## triclinic ordered In0.8Ga0.2P0.4As0.6 (P1, triclinic), tin dopant on a phosphorus site (Sn_{P}) (next to 1 Ga and 3 In), 1 in 6
mBEEF results
remark: doubtful: it includes the strain energy of another functional's geometry
ΔE_sub: 1.69 eV

## monoclinic ordered NbAs0.25P0.75 (Pm, monoclinic), lead dopant on an arsenic site (Pb_{As}) (site 2 of 2), 1 in 4
r2SCAN+rVV10 results
ΔE_sub: 3.51 eV

## monoclinic CaYSc2Se4 (P2/m, monoclinic), zirconium dopant on a calcium site (Zr_{Ca}), 1 in 4
r2SCAN meta-GGA results
ΔE_sub: 2.14 eV

## FeSi-type cobalt monosilicide, silver dopant on a silicon site (Ag_{Si}), 1 in 16
r2SCAN meta-GGA results
ΔE_sub: 3.13 eV

## Cu2Sb-type manganese aluminum germanide (P4/nmm, tetragonal), silicon dopant on an aluminum site (Si_{Al}), 1 in 8
rev-vdW-DF2 results
remark: doubtful: it includes the strain energy of another functional's geometry
ΔE_sub: 0.76 eV

## RhIrAl4 (P4/mmm), Ru substituting for Rh, 1 in 4
DFT (PBEsol) results
ΔE_sub: 0.51 eV

## trigonal TiTaGe (P31m, trigonal), zirconium dopant on a titanium site (Zr_{Ti}), 1 in 9
AM05 results
remark: doubtful: it includes the strain energy of another functional's geometry
ΔE_sub: 0.64 eV

## InGa4As2Sb3 (Cm), Se substituting for Sb (next to 4 Ga), 1 in 9
DFT (PBEsol) results
remark: doubtful
ΔE_sub: -0.19 eV

## orthorhombic AgPS (Pnma, orthorhombic), tellurium dopant on a sulfur site (Te_{S}), 1 in 8
HSE06 hybrid DFT results
ΔE_sub: 0.75 eV

## epsilon-indium sulfide, niobium dopant on an indium site (Nb_{In}), 1 in 12
DFT (PBEsol) results
remark: doubtful
ΔE_sub: -0.54 eV

## monoclinic ordered ZnSiAs1.5Sb0.5 (C2, monoclinic), germanium dopant on an antimony site (Ge_{Sb}), 1 in 4
HSE06 hybrid DFT results
remark: doubtful: it includes the strain energy of another functional's geometry
ΔE_sub: 1.05 eV

## rhombohedral AgCuF6 (R-3, rhombohedral), zinc dopant on a copper site (Zn_{Cu}), 1 in 4
SCAN+rVV10 results
remark: doubtful: it includes the strain energy of another functional's geometry
ΔE_sub: -1.85 eV

## tetragonal AgAl5 (P4/mmm, tetragonal), cadmium dopant on an aluminum site (Cd_{Al}) (site 1 of 3), 1 in 20
r2SCAN+SOC results
remark: doubtful
ΔE_sub: 0.80 eV

## monoclinic Sr3SiCl2 (C2/m, monoclinic), selenium dopant on a chlorine site (Se_{Cl}), 1 in 10
PET-OMAD-S (machine-learned potential) results
ΔE_sub: 0.06 eV

## Pt7AlGe2 (I4/mmm), Sb substituting for Ge, 1 in 6
r2SCAN-L results
remark: doubtful: it includes the strain energy of another functional's geometry
ΔE_sub: 0.28 eV

## In5GaP4Sb2 (Pm), Pb substituting for In (site 1 of 5), 1 in 10
PET-OMat-S (machine-learned potential) results
ΔE_sub: 1.10 eV

## trigonal Zr3PdAl3Ge2 (P31m, trigonal), silicon dopant on a germanium site (Si_{Ge}), 1 in 6
r2SCAN meta-GGA results
ΔE_sub: -0.18 eV

## monoclinic ordered GaTe0.5S0.5 (Cm, monoclinic), zinc dopant on a gallium site (Zn_{Ga}) (site 1 of 6), 1 in 18
r2SCAN+D3(BJ) results
ΔE_sub: 0.62 eV

## monoclinic Cu2AlTeSe2 (Cm, monoclinic), chlorine dopant on a tellurium site (Cl_{Te}), 1 in 6
SOGGA results
remark: doubtful: it includes the strain energy of another functional's geometry
ΔE_sub: -0.90 eV

## NbMoSi2C4 (P3m1), In substituting for Mo, 1 in 4
MS-PBEl results
remark: doubtful: it includes the strain energy of another functional's geometry
ΔE_sub: 0.62 eV

## Y2ZnAl (Fm-3m), Ag substituting for Zn, 1 in 8
HSE06 hybrid DFT results
ΔE_sub: 0.18 eV

## orthorhombic nickel orthovanadate (Cmce, orthorhombic), ruthenium dopant on a vanadium site (Ru_{V}), 1 in 4
DFT (PBEsol) results
remark: doubtful
ΔE_sub: 5.77 eV

## cubic BaSrCaFeO6 (F-43m, cubic), scandium dopant on a calcium site (Sc_{Ca}), 1 in 4
DFT (PBEsol) results
ΔE_sub: -3.60 eV

## orthorhombic Zr2Zn3Ga3 (Pmmm, orthorhombic), germanium dopant on a gallium site (Ge_{Ga}) (next to 2 Ga, 6 Zn and 4 Zr), 1 in 12
DFT (PBEsol) results
ΔE_sub: 0.11 eV

## Ca2Cu4SiGe (P-3m1), Zn substituting for Cu (next to 3 Cu and 3 Si), 1 in 16
DFT (PBEsol) results
ΔE_sub: 0.15 eV

## tetragonal Ta2NbSb (P42/mmc, tetragonal), molybdenum dopant on a niobium site (Mo_{Nb}), 1 in 8
OFR2 results
remark: doubtful: it includes the strain energy of another functional's geometry
ΔE_sub: 0.30 eV

## rhombohedral Ga6AsSb5 (R3, rhombohedral), aluminum dopant on a gallium site (Al_{Ga}) (site 4 of 4), 1 in 12
r2SCAN+rVV10 results
ΔE_sub: -0.03 eV

## In5P2AsSb2 (I-4m2), Sn substituting for In (next to 2 P and 2 Sb), 1 in 25
r2SCAN+rVV10 results
remark: doubtful: the k-mesh, or the interpolation on it, may be too coarse
ΔE_sub: 0.89 eV

## tetragonal Co2ZrSi2 (I4/mmm, tetragonal), germanium dopant on a silicon site (Ge_{Si}), 1 in 10
DFT (PBEsol) results
ΔE_sub: 0.81 eV

## K3TaSe2Po2 (Fmm2), Hf substituting for Ta, 1 in 4
r2SCAN+rVV10 results
remark: doubtful: it includes the strain energy of another functional's geometry
ΔE_sub: -0.50 eV

## monoclinic ordered Ga0.75Al0.25As0.5Sb0.5 (Pm, monoclinic), zinc dopant on a gallium site (Zn_{Ga}) (site 3 of 3), 1 in 12
PET-OMAD-S (machine-learned potential) results
ΔE_sub: 0.46 eV

## LaIrPtGa2 (Cmme), Sn substituting for Ga (5-fold site), 1 in 12
MS-B86bl results
remark: doubtful: it includes the strain energy of another functional's geometry
ΔE_sub: 0.53 eV